When a neutral Mg-on-La antisite defect in MgLaGa (space group #157) (27-atom cell, from the pure elements) is calculated with vdW-DF2 (remark: doubtful: it includes the strain energy of another functional's geometry), the formation energy E_f is 0.65 eV. We ran PBE on a neutral O monovacancy (site 2 of 2) in MgC4H4O4 (space group #5) (26-atom cell, from the pure elements) (remark: doubtful: it includes the strain energy of another functional's geometry) and found that its formation energy E_f is 4.73 eV. When a neutral N monovacancy (site 3 of 5) in In3GaAlN5 (space group #160) (30-atom cell, from the pure elements) is calculated with PBE, the formation energy E_f is 3.59 eV. When a neutral Sn vacancy in SnO2 (space group Pbca) (48-atom cell, Sn-rich) is calculated with PBEsol, the formation energy E_f is 12.18 eV. We ran PBEsol on a neutral B interstitial in TaNbN2 (space group P-3m1) (32-atom cell, from the pure elements) and found that its formation energy E_f is 4.69 eV. When a neutral Y monovacancy in Y2ScInN4 (space group #139) (32-atom cell, from the pure elements) is calculated with LDA (remark: doubtful: it includes the strain energy of another functional's geometry), the formation energy E_f is 9.75 eV. When a neutral Se monovacancy (site 1 of 4) in HfSSe (space group #156) (36-atom cell, from the pure elements) is calculated with MACE-MPA-0 (machine-learned potential) (remark: doubtful: it includes the strain energy of another functional's geometry), the formation energy E_f is 2.61 eV. We ran r²SCAN on a neutral N monovacancy (next to 2 Hf and 4 Zr) in HfZrN2 (space group #2) (32-atom cell, from the pure elements) (remark: doubtful: it includes the strain energy of another functional's geometry) and found that its formation energy E_f is 3.44 eV. When a neutral Si vacancy (site 8 of 8) in Si2GeN4 (space group P1) (28-atom cell, from the pure elements) is calculated with PBE (remark: doubtful: it includes the strain energy of another functional's geometry), the formation energy E_f is 11.31 eV. When a neutral Sc monovacancy in ScCo6InN2 (space group #123) (40-atom cell, from the pure elements) is calculated with SevenNet-0 (machine-learned potential), the formation energy E_f is 1.96 eV. When a neutral O monovacancy (next to 1 Ge and 2 Si) in GeSiO4 (space group #113) (24-atom cell, from the pure elements) is calculated with PBE (remark: doubtful: it includes the strain energy of another functional's geometry), the formation energy E_f is 4.75 eV. When a neutral Al-on-Ga antisite defect in InGaAlAs3 (space group #156) (24-atom cell, from the pure elements) is calculated with PBEsol, the formation energy E_f is -0.26 eV. We ran SCAN on neutral interstitial Si in GeSi3 (space group #12) (32-atom cell, Ge-rich) (remark: doubtful: it includes the strain energy of another functional's geometry) and found that its formation energy E_f is 4.29 eV. We ran PBEsol on a neutral H interstitial in Fe2B (space group I4/mcm) (24-atom cell, B-rich) and found that its formation energy E_f is 0.55 eV. When a neutral Se monovacancy in TiSSe (space group #164) (24-atom cell, from the pure elements) is calculated with PET-MAD-S 1.6 (machine-learned potential) (remark: doubtful: it includes the strain energy of another functional's geometry), the formation energy E_f is 2.51 eV. When a neutral Si monovacancy in LiSi2N3 (space group #36) (36-atom cell, from the pure elements) is calculated with r²SCAN, the formation energy E_f is 11.55 eV.